{"formula": "K4OsO4", "sg": "I4/m, no. 87", "xc": "r2SCAN", "nearest-neighbour Os–O distance [Å]": 1.90, "nearest-neighbour K–O distance [Å]": 2.58}
{"formula": "NaScSn2F8", "sg": "P-1, no. 2", "xc": "r2SCAN+rVV10", "nearest-neighbour Sc–F distance [Å]": 1.99, "nearest-neighbour Sn–F distance [Å]": 2.07, "nearest-neighbour Na–F distance [Å]": 2.17}
{"formula": "AuAlSe2", "sg": "I-42m, no. 121", "xc": "r2SCAN+rVV10", "nearest-neighbour Au–Se distance [Å]": 2.40, "nearest-neighbour Al–Se distance [Å]": 2.48}
{"formula": "Ni2CrSe4", "sg": "P-1, no. 2", "xc": "r2SCAN", "nearest-neighbour Ni–Se distance [Å]": 2.39, "nearest-neighbour Cr–Se distance [Å]": 2.51}